Computed values

[r²SCAN+rVV10] bare Ni(100), etch step HCl(g) → Cl (on 4 Ni) + H (on 2 Ni) (HCl breaking its H-Cl bond), 0.96 nm² cell: zero-point correction to the reaction energy (from the separated reactants to the product) = 0.01 eV
[r²SCAN+rVV10] H-terminated Si(001)-(2×1) under +3.0% biaxial strain, reaction C (second layer) + Si (top layer) → C (top layer) + Si (second layer) (direct exchange between the top two layers; the two bonded atoms swap places directly, with no adatom or vacancy to help), slab model with a 2.51 nm² lateral cell: zero-point correction to the reaction energy = 0.09 eV
[r²SCAN+rVV10] amorphous Hf2Si2O5N2 network, reaction Hf-N + HF → Hf-F + H-N of one molecule with one Hf-N bond, one bond selected for low ETS, r = 2.21 Å, θ(Hf–N–X) = 94°/94°/142°, nearest neighbors of attacked Hf: 3 O and 4 N, of leaving N: 2 Si and 2 Hf (remark: a learned potential made the glass; other bonds change too; the molecule splits at another bond first; the attacked bond doesn't fully break): zero-point correction to the reaction energy (from the free gas and the empty glass) = 0.12 eV
[r²SCAN+rVV10] amorphous Si3N4 slab bearing 4.3 NH2 and 4.3 NH per square nanometer of surface, etch step (*N)3SiF + HF(g) + H2O(g) → (*N)2SiF2 + *NH + H2O(g) (HF breaking the Si-N back bond, with H2O as the proton's relay), at the Si atom initially bonded to one F (1.61 Å) and three N (1.74, 1.74, 1.75 Å), 1.74 Å bond cleaved, 1.16 nm² surface cell (remark: its edge-sharing tetrahedra may be unusually reactive; one patch of a glass that a learned potential made; one site of one small amorphous model; the surface is metastable, as it has a lower form): zero-point correction to the reaction energy (from the separated reactants to the separated products) = 0.13 eV